DFT results

* monoclinic Au2Pd6Pt(100) slab (C2/m), 16.7 Å slab: PBEsol WF 5.13 eV
* AuAlSe2 (I-42d): PET-OMAD-S (machine-learned potential) frequency of the highest optical mode at Γ in the computed cell 336.6 cm⁻¹
* tetragonal Sn2InZr (P4/mmm): PBEsol lowest zone-center optical phonon frequency (negative if imaginary) 96.14 cm⁻¹
* trigonal Sn4TiSe10 (P-3m1): r2SCAN+D3(BJ) cell parameter a 3.777 angstrom, c-axis length 30.95 angstrom